r2SCAN on r2SCAN+rVV10 geometries run on bare Rh(111), surface Rh atom (bonded to 9 Rh, and to Cl of the adsorbate; level with the adsorbate-free surface's top heavy atom; one of 3 alike) beside the adsorbed product of the step TiCl4 → TiCl3* + Cl*, coverage 1.01 per nm² (remark: the product may have lower forms) finished: Bader charge of Rh (ground state) = 0.07 e, Bader charge of Rh (with the core hole, counting its charge) = -0.05 e, range of the initial-state Rh 3d5/2 shifts over the like atoms (highest less lowest) = 0.11 eV